First-principles data

## chalcopyrite MgSiN₂, (1 1 0) facet, 6.5 Å thick film
PBEsol results
calculated E_g: 2.36 eV
measured: bulk MgSiN2 (Pna21): band gap = 5.6 eV (X-ray emission and absorption)